Simulation summary

| Compound | Space group | Functional | Remark | ΔE_f [eV per atom] |
|---|---|---|---|---|
| rhombohedral CdHgSTe | R3m, #160 | PBEsol | doubtful: it includes the strain energy of another functional's geometry | -0.27 |